Computed values

Calculations on aluminum phosphide (AlP) in P42/mnm ((100) in-plane biaxial strain of +1.5%) with BEEF-vdW yield a strain energy of 3.807 meV per atom and a direction-averaged in-plane stress σ_ip (positive for tension) of 1.983 GPa. Calculations on Pt3Pd in I4/mmm (+3% biaxial strain in the (001) plane) with EAM (force field) yield a strain energy of 15.93 meV per atom and a direction-averaged in-plane stress σ_ip (positive for tension) of 5.077 GPa. With PBEsol, we obtain for MgZnO2 (magnesium zinc oxide) in P3m1 (under uniaxial strain of +4.5% in the [0001] direction) a strain energy of 8.685 meV per atom and a uniaxial tensile stress (negative in compression) of 6.011 GPa. With PBEsol, we obtain for rhombohedral barium titanate (under uniaxial strain of +1% in the [11-20] direction) a strain energy of 0.515 meV per atom and a uniaxial tensile stress (negative in compression) of 1.529 GPa. Calculations on In3Al2P4Sb in Imm2 (under uniaxial strain of -1.6% in the [100] direction) with PBEsol yield a strain energy of 1.879 meV per atom and a uniaxial tensile stress (negative in compression) of -1.519 GPa. With PBEsol, we obtain for Ag4AuSn intermetallic in C2 (-3.6% [001] uniaxial strain, lateral dimensions fixed) (remark: doubtful) a strain energy of 13.42 meV per atom. With optB88-vdW, we obtain for Li6S2Se in I4/mmm ((001) in-plane biaxial strain of -1.5%) a strain energy of 2.290 meV per atom and a direction-averaged in-plane stress σ_ip (positive for tension) of -1.394 GPa. Calculations on monoclinic aluminum niobate ((001) in-plane biaxial strain of -2%) with r2SCAN yield a strain energy of 12.25 meV per atom and a direction-averaged in-plane stress σ_ip (positive for tension) of -8.566 GPa. With MEAM (force field), we obtain for lithium (Li) in Im-3m (under uniaxial strain of +2.4% in the [001] direction) a strain energy of 0.657 meV per atom and a uniaxial tensile stress (negative in compression) of 0.098 GPa. Calculations on Ga2NP in R3m (under uniaxial strain of -2% in the [1-100] direction) with PET-MAD-S 1.6 (machine-learned potential) yield a strain energy of 3.115 meV per atom and a uniaxial tensile stress (negative in compression) of -3.256 GPa. With PBEsol, we obtain for MgCdSSe in R3m ((0001) in-plane biaxial strain of -0.75%) a strain energy of 0.945 meV per atom and a direction-averaged in-plane stress σ_ip (positive for tension) of -0.699 GPa. Calculations on MgCd2O3 in P-3m1 (+0.75% biaxial strain in the (0001) plane) with N12 yield a strain energy of 0.802 meV per atom and a direction-averaged in-plane stress σ_ip (positive for tension) of 1.740 GPa. With LDA, we obtain for rocksalt zinc oxide in Fm-3m ([110]–[001] shear strain: +5.4%) a strain energy of 7.713 meV per atom and a shear stress σ_s of 4.927 GPa. Calculations on Ca6Se3O2 in C2/m ((001) in-plane biaxial strain of +0.5%) with PBEsol yield a strain energy of 0.389 meV per atom and a direction-averaged in-plane stress σ_ip (positive for tension) of 0.570 GPa. With vdW-DF3-opt2, we obtain for sodium metaborate (NaBO2) in Cmc21 (under uniaxial strain of -1.5% in the [010] direction) a strain energy of 0.435 meV per atom and a uniaxial tensile stress (negative in compression) of -0.807 GPa. Calculations on InGa3P3Sb in P3m1 ((11-20) in-plane biaxial strain of +0.8%) with LDA yield a strain energy of 1.255 meV per atom and a direction-averaged in-plane stress σ_ip (positive for tension) of 1.149 GPa. Calculations on rhombohedral aluminum carbide (+2.4% [11-20] uniaxial strain, lateral dimensions fixed) with PET-OMAD-S (machine-learned potential) yield a strain energy of 6.135 meV per atom and a uniaxial tensile stress (negative in compression) of 6.961 GPa. With PBEsol, we obtain for Y2CS in R3m (-1.5% biaxial strain in the (11-20) plane) a strain energy of 6.629 meV per atom and a direction-averaged in-plane stress σ_ip (positive for tension) of -3.684 GPa. Calculations on Ba2LaTaO6 (barium lanthanum tantalum oxide) in R-3 (under uniaxial strain of +2.4% in the [1-100] direction) with HSE06 (remark: doubtful: a reported test of magnetic order or of stability may not show what is said of it) yield a strain energy of 2.512 meV per atom. Calculations on Sr2AsCl in R-3m (+3% biaxial strain parallel to (0001), zero out-of-plane strain) with LDA yield a strain energy of 13.95 meV per atom and a direction-averaged in-plane stress σ_ip (positive for tension) of 2.535 GPa. Calculations on Sc2InAlN4 (scandium indium aluminum nitride) in Pm ((010) in-plane biaxial strain of +0.5%) with PBEsol yield a strain energy of 0.356 meV per atom and a direction-averaged in-plane stress σ_ip (positive for tension) of 1.004 GPa. With PBEsol, we obtain for B3 beryllium telluride (+1.5% biaxial strain parallel to (111), zero out-of-plane strain) a strain energy of 4.108 meV per atom and a direction-averaged in-plane stress σ_ip (positive for tension) of 2.181 GPa. With PBEsol+D3(BJ), we obtain for magnesium silicide (Mg2Si) in Fm-3m ((110) in-plane biaxial strain of +1.5%) a strain energy of 3.995 meV per atom and a direction-averaged in-plane stress σ_ip (positive for tension) of 2.047 GPa. With mBEEF, we obtain for RbMgBi in P4/nmm (-2.25% biaxial strain in the (110) plane) a strain energy of 5.503 meV per atom and a direction-averaged in-plane stress σ_ip (positive for tension) of -1.090 GPa. With PET-OMat-S+D3(BJ) (machine-learned potential), we obtain for ZrS3 in P21/m (-1.2% biaxial strain in the (001) plane) a strain energy of 2.575 meV per atom and a direction-averaged in-plane stress σ_ip (positive for tension) of -1.732 GPa. With r2SCAN, we obtain for Ca2Mg2Au4AlGa in C222 (-4.5% biaxial strain parallel to (010), zero out-of-plane strain) a strain energy of 43.28 meV per atom and a direction-averaged in-plane stress σ_ip (positive for tension) of -8.190 GPa. Calculations on diamond (carbon) ((110) in-plane biaxial strain of -1.5%) with LDA yield a strain energy of 10.36 meV per atom and a direction-averaged in-plane stress σ_ip (positive for tension) of -20.62 GPa. With PET-OMat-S (machine-learned potential), we obtain for Ba4Pd4Te3Se in Imm2 (+3% biaxial strain parallel to (010), zero out-of-plane strain) a strain energy of 21.77 meV per atom and a direction-averaged in-plane stress σ_ip (positive for tension) of 3.684 GPa. Calculations on rhombohedral KNbO3 in R3m (+4.5% uniaxial strain along [11-20], other dimensions held) with r2SCAN yield a strain energy of 15.82 meV per atom and a uniaxial tensile stress (negative in compression) of 8.427 GPa. Calculations on RbLiZnS2 (rubidium lithium zinc sulfide) in C2/c ((100) in-plane biaxial strain of +3%) with r2SCAN yield a strain energy of 7.455 meV per atom and a direction-averaged in-plane stress σ_ip (positive for tension) of 1.731 GPa. Calculations on Pt2SSe in P-4m2 (under uniaxial strain of -3% in the [110] direction) with r2SCAN yield a strain energy of 1.929 meV per atom and a uniaxial tensile stress (negative in compression) of -0.988 GPa. Calculations on HfZrS2Te2 in Cm ((100) in-plane biaxial strain of +2%) with r2SCAN+D3(BJ) yield a strain energy of 7.380 meV per atom and a direction-averaged in-plane stress σ_ip (positive for tension) of 2.181 GPa.